DFT results

Calculations on AgReCl6 [C2/m] with HSE yield a calculated least direct gap of 1.07 eV.
Calculations on C₁₆H₂₈N₁₀O₁₀Zn [P-1] with HSE yield a calculated least direct gap of 5.01 eV and a calculated band gap with spin-orbit coupling of 5.01 eV.